Computed values

| formula | symmetry | system | method | remark | result |
|---|---|---|---|---|---|
| gaseous Nb(NH2)4 | - | name: tetraamidoniobium | ωB97M-V//ωB97X-D3(BJ) | - | positive-ion energy change on relaxing from the neutral's geometry -0.68 eV |
| RuAl | Pm-3m, no. 221 | random distribution of Cu on the Ru sublattice, c = 11.8/100 per lattice site, or 24% relative to Ru sites only | GGA-PBEsol | - | theoretical density 7.53 g cm⁻³; relative volume difference from the pristine crystal with the same number of sites (uncertain by 0.5 percentage points or more) -0.4 % |
| the gas-phase abstraction MoF6 + SiH3 → MoF5 + SiH3F | - | - | PBE0-D3(BJ)//ωB97X-D3(BJ) | the same calculation in ωB97M-V missed its lab check on transition metals' reaction enthalpies | heat of reaction ΔH at 298 K -251.3 kJ mol⁻¹ |
| reaction Ti(N(CH3)2)2(NH2)Cl2* → Ti(N(CH3)2)2(HCl)(NH)Cl* on N/Ti-terminated TiN(100) | - | - | harmonic transition-state theory on RPBE//rev-vdW-DF2 | only an estimate, as no saddle converged | log10(kf/s⁻¹) at 200 °C 0.2; log10(kf/s⁻¹) at 300 °C 2.7; log10(kf/s⁻¹) at 400 °C 4.4; log10 of the reverse rate coefficient in s⁻¹ at 300 °C 12.3 |
| Cs7O | P-6m2, no. 187 | after r2SCAN structural relaxation | LAK | - | mean Fermi velocity vF 3.56 ×10⁵ m/s |
| MoO2I adsorbed on O-precovered Mo(110) with 6.2 O atoms per nm² | - | cell cross-section 1.12 nm^2 | rev-vdW-DF2 | the layer rearranges into a higher form than its reference, and a lower one may exist | shortest bond from adsorbate Mo to surface Mo 2.55 angstrom; smallest bond length between I of the adsorbate and Mo of the surface 2.98 angstrom; smallest bond length between O of the adsorbate and Mo of the surface 2.02 angstrom; internal Mo-I bond length of the adsorbate 2.91 angstrom; maximum Mo-O bond length within the adsorbate 2.15 angstrom |
| HfO2/SiO2 on Si0.5Ge0.5(001) pseudomorphically strained to Si | - | mean line of the regular Si atoms inside the amorphous SiO2 on the channel's upper face in a stack | HSE06 ΔSCF | one small model of the interface; the alloy is an ordered stand-in; includes this model's interface dipole | Si 2p core-level binding energy with respect to the valence band maximum of Si0.5Ge0.5, calibrated against one experimental line 103.39 eV |
| NH* + O* → OH* + N* on an Co/Si-terminated CoSi(100) slab | - | - | rev-vdW-DF2 | - | breaking N-H bond distance at the TS 1.27 angstrom; d(H–O) at the transition state for the incipient bond 1.27 angstrom; abs(ν_imag) at the TS, rigid slab 1376 1/cm; q_ads(TS), net Bader charge -2.65 e; E_ZPE(TS) − E_ZPE(IS) -0.12 eV |
| tetragonal (P42/nmc) HfO2 with Lu on 18.8% of the cation sites and compensating vacancies on 4.69% of the O sites | - | stress-free, one quasi-random Hf26Lu6O61 cell | r2SCAN+rVV10 | this method missed its lab check; the polar phase is strongly distorted; a more distorted form of the stress-free polar phase is lower; the tetragonal cell is distorted, and is tetragonal only on average; nearer to cubic than to tetragonal | relative energy with respect to the ferroelectric Pca2_1 phase -36.4 meV per formula unit |
| the reaction Ir(EtCp)(cod)(g) + AlH3(N(CH3)3)(g) → IrAl(s) + cyclo[C(CHCH3)CHCHCHCH](g) + 5 C2H4(g) + HCN(g) + 2 H2(g) | - | cod: 1,5-cyclooctadiene | RPBE//rev-vdW-DF2 | this method missed its lab check, putting depositions too far uphill | reaction energy (electronic) 1.47 eV; free energy change of the reaction at 200 °C, 1 bar of each gas -4.65 eV; free energy change of the reaction at 300 °C, 1 bar of each gas -5.79 eV; free energy change of the reaction at 400 °C, 1 bar of each gas -6.92 eV |
| gas-phase reaction HfCl4 + Si(OH)(OSiH3)3 → Hf(OH)Cl3 + SiCl(OSiH3)3 | - | second reactant: a molecular model of a lone silanol; surface modeled: silica | PW6B95-D3(BJ)//ωB97X-D3(BJ) | not checked against measurements | heat of reaction ΔH at 298 K 25.1 kJ mol⁻¹ |
| the reaction W(CH2)(CH3)5* → W(CH3)5* + CH2* on W(110) | - | - | harmonic transition-state theory on rev-vdW-DF2 | this method missed its lab check on barriers; a lower path, on which other bonds change too, may exist; a reactant or product has no intact minimum | log10(k_rev/s⁻¹) at 300 °C, per site at unit coverages -1.1 |